According to r2SCAN, Li at the coincidence interface of Cu(111) with Ru(0001) (one solute atom per 0.72 nm², matched at 13:12 surface cells, rotated by 16.1°, Ru strained by -2.7% and -2.7%) (remark: not checked against measurements; an idealized interface, with no sites tried inside the Ru; the conductor would break within itself first) has a surface segregation energy E_seg^surf relative to substitution in bulk Cu, solute on the Cu fracture surface (negative if bound) of -0.80 eV. According to RPBE at r²SCAN's lattice, the C-C pair (C_B–C_B) in boron nitride (BN) in #216 (charge 0, C2v symmetry, atom: the other of the defect's two C, with 3 N and 1 C as neighbours) has an ωE (stiffest axis, all other atoms clamped) of 1035 1/cm. At the PBEsol level, Mg 2-atom cluster supported on TiN(111) with a complete F layer occupying the next layer of N sites (unreacted with the surface) (remark: the same calculation in r2SCAN+rVV10 missed its lab check; an idealized termination) shows an energy of the heaped or upright form relative to the flat-lying form of -0.02 eV. At the harmonic transition-state theory on r²SCAN+rVV10//rev-vdW-DF2 level, the reaction Ru(CH2CHCH2)2(cod)* → Ru(CH2CHCH2)(CH2CHCH)(cod)* + H* on Ru(0001) precovered with 1.9 CH2CHCH2 per nm² (1.59 nm² cell, cod: 1,5-cyclooctadiene) (remark: the same calculation in rev-vdW-DF2 missed its lab check on clean surfaces' barriers; any barrier to entering the layer is left out; may be too fast, as any rise to the separated fragments isn't counted) shows a log10 of the reactive sticking coefficient at 300 °C, neglecting site blocking by the layer of 0.0. At the HSE06 level, the La-W pair (La_Zr–W_Hf) in HZO (HfZrO4) in #7 (an ordered alloy, in its lowest form at each charge) (remark: not checked against measurements) shows a transition level ε(0/+1) measured from the VBM of 3.20 eV, a pressure coefficient of ε(+1/0) − EV of -5 meV/GPa and a d(EC − ET)/dp, +1/0 level of 16 meV/GPa. At the RPBE on r²SCAN geometries level, Na migration by the vacancy mechanism in TiC in Fm-3m (on Ti's site, paired with a vacancy of Ti) (remark: the same calculation in r2SCAN missed its lab check; a lower path may be missing) shows a diffusion activation energy at constant vacancy concentration of 1.97 eV. According to r²SCAN+rVV10, La-substituted Pbca HfO2 (antipolar orthorhombic), La/(all cations) = 6.25%, compensating O vacancy site fraction = 1.56% (clamped to the polar phase's (111) plane at 0% biaxial strain, in its own lowest orientation, one quasi-random Hf30La2O63 cell) (remark: not checked against measurements) has an energy difference from the polar Pca2_1 film, E − E_film(Pca2_1) of -11.5 meV per formula unit. At the HSE06 level, Al on Hf's site next to Al on Hf's site in monoclinic HfO2 in P21/c (in its lowest form at each charge) (remark: not checked against measurements) shows a V_rel (q = 0) of -8.3 Å^3, a dE_f/dε for biaxial strain in the (001) plane, tension positive, q = 0 of 370 meV/% and a slope of defect formation energy vs. axial tensile strain, uniaxial stress in the [100] direction, q = 0 of 79 meV/%. At the r²SCAN ΔSCF on r²SCAN+rVV10 geometries level, a Hf atom (bonded to 3 N and 5 C, and to Ge of the surface) of intact adsorbed HfCp(NMe2)3 on bare Si0.5Ge0.5(100), with buckled dimers (p(2×2)) (coverage 0.82 per nm²) (remark: not checked against measurements; one random arrangement of the alloy; partly dissociated, with a bond stretched by over 18%; at best metastable, as a reacted form is lower; less sure for a transition metal in a compound) shows a Hf 4f7/2 binding energy shift with respect to Hf coordinated by 3 N and 5 C in gas-phase CpHf(NMe2)3 of 0.37 eV, an initial-state part of the Hf 4f7/2 shift (relative to Hf bonded to 3 N and 5 C in gaseous HfCp(NMe2)3) of 1.99 eV and a final-state (screening) part of the Hf 4f7/2 shift (relative to Hf bonded to 3 N and 5 C in gaseous HfCp(NMe2)3) of -1.62 eV. At the r²SCAN molecular dynamics level, one impact of a neutral 50 eV Ar atom on (100) surface of silicon, initially bare with p(2×2) buckled dimers, after addition of 10.2 chlorine atoms per square nanometer (incident along the normal, aimed at a point 0.1 Å from the middle of the widest gap between the top atoms, on a line that passes 0.29 Å from Cl 1.1 Å below the top and 0.60 Å from Si 3.0 Å below the top, slab at 0 K, depths below the host's highest atom, negative above it) (remark: one trajectory, not a mean) shows a potential energy change ΔV at 0.8 fs along the trajectory of -0.01 eV, a potential energy change ΔV at 5 fs along the trajectory of 0.08 eV, a potential energy change ΔV at 9.2 fs along the trajectory of 1.17 eV, a potential energy change ΔV at 13.5 fs along the trajectory of 8.06 eV, a potential energy change ΔV at 18.8 fs along the trajectory of 25.44 eV and a potential energy change ΔV at 20.1 fs along the trajectory of 24.08 eV. At the B3LYP-D4/C-PCM level, INT2 for Si–N bond cleavage in Si(CH3)(NH2)2-NHSiH3 (SiCN cluster model) by aqueous H2F3⁻ (3 further explicit waters, etchant at 1 mol/L, associative path; at this point: adduct) shows a d(Si–N) for the bond to the leaving group of 1.737 Å, a Si–F distance to the incoming group of 1.731 Å and an entering group–reaction centre–leaving group bond angle of 90 deg. According to PBEsol ΔSCF on r²SCAN+rVV10 geometries, a surface Ta atom (bonded to 5 N, and to Ru of the adsorbate; level with the adsorbate-free surface's top heavy atom) beside intact adsorbed Ru(EtCp)2 on distorted cubic TaN(100) without adsorbates (coverage 0.65 per nm²) (remark: its lab check passed, but had no case like this; the thin slab distorts; the surface is metastable, as it has a lower form; a lower magnetic state wasn't used; partly dissociated, with a bond stretched by over 18%; the slab is probably too thin, so it may be 0.4 eV off; a bond of the surface opens) has an EB(Ta 4f7/2) − EB(substrate Ta 4f7/2) of -0.19 eV. At the ωB97X-D3(BJ) level, gaseous Y(NMe2)2(OH) (name: bis(dimethylamido)(hydroxo)yttrium) shows a Hirshfeld charge of the yttrium atom of 0.88 e, a Hirshfeld charge on each NMe2 ligand of -0.27 e and a Hirshfeld charge on the OH ligand of -0.33 e. According to G0W0@ωB97X-D3(BJ)//ωB97X-D3(BJ), gaseous Zr(OMe)4(CO) (name: carbonyltetramethoxozirconium) (remark: not checked against measurements) has a binding energy of occupied level 1 counted down from the HOMO, degenerate levels counted once of 9.9 eV, a binding energy of occupied level 2 counted down from the HOMO, degenerate levels counted once of 10.1 eV, a binding energy of occupied level 3 counted down from the HOMO, degenerate levels counted once of 10.5 eV, a binding energy of occupied level 4 counted down from the HOMO, degenerate levels counted once of 11.1 eV, a binding energy of occupied level 5 counted down from the HOMO, degenerate levels counted once of 14.0 eV and a binding energy of occupied level 6 counted down from the HOMO, degenerate levels counted once of 14.8 eV. According to RPBE, a near-interface As dangling-bond trap with Al, Ga and In back bonds (one of each) for Al2O3 on As-terminated In0.5Ga0.5As(001) (1.1 Å into the In0.5Ga0.5As from interface 1, the upper As-terminated (001) face of In0.5Ga0.5As against Al2O3, total charge 0, reaction: As-H + H′2 → As-H′ + HH′) (remark: one path at one site in one model; an end point may not be fully relaxed; more than one step, with one saddle converged; not checked against measurements) has a transition state (TS) energy with the non-interacting neutral passivated defect and H2 gas molecule as the reference of 1.47 eV. According to r2SCAN, osmium (Os) in #194 (in tension along [10-10], other stresses relaxed) has a ΔV/V0 at 1% tensile strain of 0.6 %, a ΔV/V0 at 2.5% tensile strain of 1.4 %, a ΔV/V0 at 5% tensile strain of 2.9 %, a ΔV/V0 at 7.5% tensile strain of 4.4 %, a ΔV/V0 at 10% tensile strain of 5.9 % and a ΔV/V0 at 12.5% tensile strain of 7.3 %. At the r²SCAN-D4//ωB97X-D3(BJ) level, the gas-phase dissociation TeCl(NHtBu) → TeCl + NHtBu (remark: not checked against measurements) shows a BDE at 0 K of 2.10 eV. According to HSE06, wurtzite-type GaN with strontium substituted on 8.33% and hafnium on 8.33% of the cation sites (stress-free, one quasi-random Ga40Sr4Hf4N48 cell) (remark: the same calculation in r2SCAN+rVV10 missed its lab check) has a high-frequency relative permittivity ε∞ perpendicular to c of 5.37 and an extraordinary component of the high-frequency dielectric tensor, E ∥ c of 5.53. At the DD-r²SCAN level, a substitutional Hf impurity at the Ga site (Hf_Ga) in cubic gallium arsenide (in its lowest form at each charge) shows a minimum principal component of the elastic dipole tensor for q = 0 (positive = expansive) of 3.9 eV, a median of the three elastic dipole tensor eigenvalues for the defect with charge 0 (positive when the crystal tends to expand) of 6.9 eV and a P1 in the 0 charge state (elastic dipole principal values ordered P1 ≥ P2 ≥ P3, positive for dilatation of the crystal) of 6.9 eV. At the HSE06 at r²SCAN's lattice level, C on Si's site next to Sc on Si's site in 4H-SiC in P63mc (4H polytype, charge -1, C1 symmetry, local vibrational mode: the 2nd highest of 5, mostly of atoms other than the defect's C, in a phonon gap) (remark: its lab check passed, but had no case like this) shows a harmonic vibrational frequency (96-site supercell, single k-point) of 717 1/cm. At the RPBE//r²SCAN+rVV10 level, the removal of one surface atom as Co(g) on Co(0001) slab, initially bare, with Cl surface coverage of 1.6 atoms per square nanometre (0.63 nm² cell) (remark: not checked against measurements; an upper bound) shows a lowest-energy removal cost among the sites examined, any ligands taken off the surface of 5.35 eV. At the DD-PBE0 on HSE06 geometries level, a substitutional Os impurity at the Al site (Os_Al) in alpha-aluminum oxide (charge 0, spin 1/2, about C3 symmetry, nucleus: O with 4 Al at 1.84 to 1.98 Å, 3.85 Å from the atom with the most spin, mean of 3 alike) shows an a_iso(¹⁷O) of -1.40 MHz, a uniaxial hyperfine constant b of the oxygen-17 nucleus (A∥ = a + 2b) of -0.39 MHz, a ¹⁷O quadrupolar coupling constant CQ of 2.27 MHz and an atomic spin population (Voronoi partitioning) of 0.001 electrons. According to r2SCAN, AlGaS2Se in a single α-In2Se3-type layer with bottom-up stacking S, Al, Se, Ga, S (the polar form is the one with its fourfold metal below, in a form with sixfold metals and the middle anion off-centre, on the polar form's lattice) (remark: not checked against measurements) has a total energy referenced to the polar state of -32.45 meV per 5-atom cell. According to r²SCAN+rVV10 with HSE06 band edges, a substitutional Mn impurity at the Bi site (Mn_Bi) in rhombohedral bismuth(III) selenide in #166 (remark: a charge may not be stable; this method missed its lab check) has a highest thermodynamically stable charge state of 1 e.